- CsTlIF2 (space group Imm2): DFT (PBEsol) (remark: doubtful) electron effective mass 0.76 m₀